We ran transition-state theory on r2SCAN+rVV10 on the reaction HfCl4 → HfCl3* + Cl* at a full inhibitor layer of benzotriazole (bound by benzotriazole + OH* → C6H4N3* + H2O; 4.2 per nm²), less one molecule per cell, on amorphous HfO2 with 6.7 OH/nm² (1.19 nm² periodic slab, gas held at 10 Pa) (remark: not checked against measurements; from a constrained structure, not a true saddle; one patch of a glass that a learned potential made; other bonds change too; the top may be a constrained point on the way into the layer; with estimated vibrations) and found that its base-10 logarithm of the reverse rate coefficient in s⁻¹ at 250 °C is 2.4.
We ran r2SCAN+rVV10 on the reaction Si(OH)(OtBu)3 → Si(OH)(OtBu)2* + OtBu* (Si(OH)(OtBu)3 = tris(tert-butoxy)(hydroxy)silane) at a full inhibitor layer of butanethiol (bound by BuSH → C4H9S* + ½ H2; 5.7 per nm²), less one molecule per cell, on pristine Ru(0001) (supercell area of 1.57 nm²) (remark: not checked against measurements; from a constrained structure, not a true saddle) and found that its ETS − E(separated reactants) is 6.75 eV, its activation barrier relative to the adsorbed state is 7.48 eV and its ETS(inhibited) − ETS(uninhibited), each at its best site is 8.18 eV.
We ran transition-state theory on r2SCAN+rVV10 on the reaction SiH3(NSi2H6) → SiH2(NSi2H6)* + H* on clean TiN(100) (1.16 nm² periodic slab, gas held at 10 Pa) (remark: this method missed its lab check on sticking probabilities; assumes that the H is carried off) and found that its common logarithm of the net per-site reaction rate in s⁻¹ at 150 °C, competition from other reactions ignored is 2.0 and its common logarithm of the net per-site reaction rate in s⁻¹ at 450 °C, competition from other reactions ignored is 3.0.
When the reaction MoF6 → MoF5* + F* at a full inhibitor layer of butylphosphonic acid (bound by BuPO3H2 → PC4H10O3* + ½ H2; 5.9 per nm²) on pristine Mo(110) (1.54 nm² periodic slab, gas held at 10 Pa) is calculated with transition-state theory on r2SCAN+rVV10 (remark: not checked against measurements; a structure isn't fully relaxed; each molecule is taken to wait as the bound ion; from a constrained structure, not a true saddle; its electronic state is in doubt; the adsorbed precursor is ionized, so this holds only at about one per cell; the final products' energy is unknown; the inhibitors move aside, over an unknown barrier; with estimated vibrations), the common logarithm of the net per-site reaction rate in s⁻¹ at 250 °C, competition from other reactions ignored is -40.7, the common logarithm of the net per-site reaction rate in s⁻¹ at 400 °C, competition from other reactions ignored is -29.9 and the common logarithm of the net per-site reaction rate in s⁻¹ at 550 °C, competition from other reactions ignored is -24.2.
When the reaction O-[C6H12BO2]* + MoCl5 → O-MoCl4* + [C6H12BO2]Cl at a full inhibitor layer of pinacolborane (bound by HBpin + H* → BC6H12O2* + H2; 2.7 per nm²), less one molecule per cell, on amorphous Al2O3 with 7.2 OH/nm² (supercell area of 1.11 nm²) is calculated with r2SCAN+rVV10 (remark: not checked against measurements; one patch of a glass that a learned potential made; the slab has a lower form), the energy change of reaction from isolated reactants to adsorbed products is -0.68 eV and the reaction energy to the fully separated products, referenced to the separated reactants is -0.09 eV.
We ran transition-state theory on r2SCAN+rVV10 on WF6 adsorbed on pristine W(110) (1.13 nm² periodic slab, gas held at 10 Pa) (remark: a lower, reacted state exists) and found that its log10(equilibrium coverage) of the molecularly adsorbed species at 250 °C, as a fraction of sites and with reactions neglected is 0.0.
When the reaction MoCl5 → MoCl4* + Cl* on bare Cu(110) (1.08 nm² cell) is calculated with r2SCAN+rVV10 (remark: the saddle may be that of another motion), the dTS(Mo–Cl) of the bond cleaved in the reaction is 4.07 Å, the lower bound on the imaginary frequency of the transition state is 21 1/cm and the zero-point energy correction to the transition-state energy relative to the separated reactants is 0.00 eV.
We ran transition-state theory on r2SCAN+rVV10 on the reaction Mo(PhEt)2 → Mo(PhEt)* + PhEt* (Mo(PhEt)2 = bis(ethylbenzene)molybdenum) on bare Co(0001) (1.47 nm² cell, gas at 10 Pa) (remark: this method missed its lab check on sticking probabilities; from a constrained structure, not a true saddle; with estimated vibrations) and found that its base-10 logarithm of the reverse rate coefficient in s⁻¹ at 250 °C is -0.2.
We ran transition-state theory on HSE06-D3(BJ)//r2SCAN+rVV10 on the reaction O-H* + Ru(EtCp)2 → O-Ru(EtCp)* + EtCpH (Ru(EtCp)2 = bis(ethylcyclopentadienyl)ruthenium) at a full inhibitor layer of (dimethylamino)dimethyl(octyl)silane (bound by SiMe2(nOct)(NMe2) + H* → SiC10H23* + C2H7N; 2.8 per nm²), less one molecule per cell, on amorphous SiO2 with 4.1 OH/nm² (1.45 nm² periodic slab, gas held at 10 Pa) (remark: not checked against measurements; an unconfirmed saddle; one patch of a glass that a learned potential made; the reference layer relaxed to a lower form; the slab has a lower form; with estimated vibrations) and found that its Arrhenius Ea of the reaction from the adsorbed state at 250 °C is 2.37 eV, its lg(k/s⁻¹) for the reaction starting from the adsorbed state, 250 °C is -11.8, its base-10 logarithm of the reverse rate coefficient in s⁻¹ at 250 °C is 10.3 and its log10 of the reactive sticking coefficient at 250 °C is -22.5.
We ran r2SCAN+rVV10 on the reaction MoCl5 → MoCl4* + Cl* at a full inhibitor layer of (dimethylamino)trimethylsilane (bound by SiMe3(NMe2) → SiC5H14N* + ½ H2; 2.0 per nm²) on pristine Rh(111) (supercell area of 0.99 nm²) (remark: an unconfirmed saddle; r2SCAN+rVV10's magnetism here may be an artefact; the inhibitors move aside, over an unknown barrier) and found that its QTAIM charge of the reacting Mo atom at the transition state is 1.56 e and its QTAIM charge of the reacting Cl atom at the transition state is -0.48 e.
We ran transition-state theory on optB88-vdW//r2SCAN+rVV10 on methoxo(methyl)bis(methylcyclopentadienyl)hafnium adsorbed on Si(100)-(2×1):Cl with one Cl per dimer atom (supercell area of 1.18 nm²) (remark: not checked against measurements) and found that its log10 of the rate constant for non-dissociative desorption in s⁻¹ at 150 °C is 9.8, its log10 of the rate constant for non-dissociative desorption in s⁻¹ at 250 °C is 11.4 and its log10 of the rate constant for non-dissociative desorption in s⁻¹ at 350 °C is 12.6.
When the reaction Co(C5H5)(CO)* + H2 → Co(C5H5)(CO)(H2) (which leaves the surface, with the co-reactant's H-H bond parted) on amorphous Si3N4 with 4.3 NH2 and 4.3 NH per nm², carrying the product of CoCp(CO)2 → Co(C5H5)(CO)* + CO (supercell area of 1.16 nm²) is calculated with r2SCAN+rVV10 (remark: a structure isn't fully relaxed; its electronic state is in doubt; one patch of a glass that a learned potential made; the precursor's own reaction is doubtful; the slab has a lower form), the QTAIM charge of the reacting N atom at the transition state is -1.92 e and the QTAIM charge of the reacting Co atom at the transition state is 0.81 e.
When the reaction Ru(EtCp)(dmpd) → C14H19Ru* + H* (by C-H scission; Ru(EtCp)(dmpd) = (2,4-dimethylpentadienyl)(ethylcyclopentadienyl)ruthenium) on amorphous WO3 surface bearing 4.1 OH groups per square nanometer, a model of the native oxide on W metal (supercell area of 1.46 nm²) is calculated with HSE06-D3(BJ)//r2SCAN+rVV10 (remark: r2SCAN+rVV10 missed its lab check on barriers; from a constrained structure, not a true saddle; one patch of a glass that a learned potential made), the activation barrier relative to the adsorbed state is 2.53 eV.
When tricarbonyl(trimethylenemethane)ruthenium adsorbed on hydroxylated rutile SnO2(110) surface, terminal OH density 4.7 nm⁻² and bridging OH density 4.7 nm⁻² (supercell area of 1.29 nm²) is calculated with transition-state theory on ωB97M-V//r2SCAN+rVV10 (remark: not checked against measurements; sensitive to the slab's thickness), the kB T² d ln k_des/dT for molecular desorption at 250 °C is 0.46 eV, the log10 of the rate constant for non-dissociative desorption in s⁻¹ at 150 °C is 11.4 and the log10 of the rate constant for non-dissociative desorption in s⁻¹ at 250 °C is 12.5.